Simulation summary

When Sc5HfCu6 (Cmmm) is calculated with DFT-r2SCAN, the electronic DOS at the Fermi energy is 0.59 per eV per atom.

When Mn$_3$Ti (Cm, no. 8) is calculated with DFT-r2SCAN, the electronic DOS at the Fermi energy is 0.60 per eV per atom.

When CaLaNiCu (Amm2) is calculated with DFT-r2SCAN, the electronic DOS at the Fermi energy is 0.77 per eV per atom.

We ran DFT-r2SCAN on AlCu$_3$Ba$_4$ (Pmm2, no. 25) and found that its electronic DOS at the Fermi energy is 0.91 per eV per atom.

We ran DFT-r2SCAN on Mo$_3$As$_7$ (Im-3m, no. 229) and found that its electronic DOS at the Fermi energy is 0.56 per eV per atom.

We ran DFT-r2SCAN on CrCo5 (C2/m) and found that its electronic DOS at the Fermi energy is 0.99 per eV per atom.

When BaInIrO6 (P312) is calculated with DFT-r2SCAN, the electronic DOS at the Fermi energy is 0.62 per eV per atom.

When Sn$_5$Fe$_2$Hf$_4$ (P2/m, no. 10) is calculated with DFT-r2SCAN, the electronic DOS at the Fermi energy is 0.40 per eV per atom.

We ran DFT-r2SCAN on AlAg$_2$Pd$_8$ (C2/m, no. 12) and found that its electronic DOS at the Fermi energy is 0.77 per eV per atom.

We ran r²SCAN+rVV10 on Ag$_2$Ba$_3$ (I4/mmm, no. 139) and found that its electronic DOS at the Fermi energy is 0.96 per eV per atom.

When Mo$_4$V$_3$Ti$_2$ (P-3m1, no. 164) is calculated with DFT-r2SCAN, the electronic DOS at the Fermi energy is 1.04 per eV per atom.

We ran DFT-r2SCAN on PtMgSbO$_6$ (P-31c, no. 163) and found that its electronic DOS at the Fermi energy is 0.31 per eV per atom.